First-principles data

A Zn atom (bonded to 4 O at 1.89 to 1.98 Å) in amorphous-phase InGaZnO4 (quenched structure 1, no defects) was studied in LAK on r²SCAN geometries (remark: such values missed their lab check; a learned potential made the glass), where its nuclear quadrupole coupling constant C_Q of ⁶⁷Zn equals -12.5 MHz.